DFT results

Li<sub>2</sub>BaCaBi<sub>2</sub> in P-3m1, no. 164
functional: r2SCANh
theoretical band gap: 0.88 eV